Simulation summary

Q: What does r2SCAN with HSE06 band edges give for Ni_{Sn} in monoclinic Zn₂Sn₂As₃N in No. 5?
A: The ε(0/-) − Ev is 0.15 eV and the Ec − ε(0/-) is 0.14 eV.

Task: estimate the DFT (r2SCAN) result for a hexagonal Mo₂N(10-11) slab in No. 194 (N termination above Mo).
Answer: surface formation energy 2.94 J m-2

Task: estimate the DFT (r2SCAN) result for a (11-1) slab of dolerophanite (Cu₂O(SO₄)) (half a layer of Cu termination above O, O, S and CuO₂).
Answer: occupied surface-state energy referenced to the valence band top 0.23 eV, depth of empty surface states below the conduction band minimum 0.45 eV and isotropic surface stress f (tensile positive) -0.1 N/m

Q: What does DFT (r2SCAN) give for the (10-10) surface of LaMg4Cu in P-62m (ending in Mg over Mg and Mg and, on the other side, ending in LaMg2Cu over Mg)?
A: The mean E_surf is 0.99 J m-2 and the mean surface stress (fxx + fyy)/2 (tension positive) is 0.6 N/m.

Task: estimate the r2SCAN+U result for an orthorhombic MgW₂O₆(100) slab in No. 31 (MgO₂ termination above 2 O, from the bulk band edges).
Answer: IP 4.51 eV

Task: estimate the DFT (r2SCAN) result for a neutral O vacancy in ZnC4O4·2H2O in C2/c (site 8f at 0.11 0.13 1.0, O-rich).
Answer: defect formation energy (no ionic relaxation) 6.75 eV and change in net magnetisation 0.0 μ_B

Q: What does DFT (r2SCAN) give for an orthorhombic YGe₂(010) slab in No. 63 (Y termination above Ge)?
A: The electron work function is 2.49 eV.

Q: What does hybrid DFT (HSE06) give for a (100) slab of orthorhombic TiO(SO₄) in No. 62 (O termination above S, from the bulk band edges)?
A: The IP is 9.75 eV.

Q: What does DFT (r2SCAN) give for a (010) slab of ε-VO(PO₄) in No. 9 (half a layer of O termination above V)?
A: The surface formation energy is 0.93 J m-2.

Q: What does r2SCAN+rVV10 give for the (100) surface of AlNb4Te4Se4 in F-43m (ending in Te2Se2 over Nb, from the bulk band edges)?
A: The EA is 4.75 eV.

Task: estimate the DFT (r2SCAN) result for the Na_{Zn}–Si_{Zn} center in B4 ZnO (remark: a level of Na_Zn may be missing).
Answer: Eb ((Na_{Zn}-Si_{Zn})⁺ formed from Na_{Zn}⁻ + Si_{Zn}²⁺, positive means attraction) 1.11 eV

Q: What does r2SCAN with HSE06 band edges give for V_{O} in monoclinic CaAlTaO₅ in No. 15 (crystallographic site 8f, atomic coordinates (0.19, 0.44, 0.91))?
A: The emission FWHM at 300 K for hole capture in charge state 0 is 0.75 eV.

Q: What does DFT (r2SCAN) give for an orthorhombic ScMn₂(001) slab in No. 63 (Mn termination above Sc and, on the other side, Sc termination above 3 Mn)?
A: The mean E_surf is 1.89 J m-2 and the mean surface stress (fxx + fyy)/2 (tension positive) is 0.3 N/m.

Q: What does r2SCAN+rVV10 give for the (201) surface of SeO2 in P42/mbc (ending in O over Se)?
A: The depth of empty surface states below the conduction band minimum is 0.20 eV and the isotropic surface stress f (tensile positive) is 0.6 N/m.

Q: What does r2SCAN+rVV10 with HSE06 band edges give for Hᵢ in cubic InAl₃Sb₄ in No. 215 (growth conditions most conducive to defect formation)?
A: The E_f(q = +1, EF = E_VBM) is 1.41 eV and the E_f(q = -1, EF = E_VBM) is 2.49 eV.

Q: What does DFT (r2SCAN) give for an orthorhombic SrCu₂S₂(100) slab in No. 62 (Cu termination above Cu and S, from the bulk band edges)?
A: The EA is 3.62 eV.